When cubic TiRuFeAl(110) [F-43m, No. 216] (6.3 Å thick layer) is calculated with BEEF-vdW (remark: doubtful: it includes the strain energy of another functional's geometry), the E_surf is 2.38 J m⁻².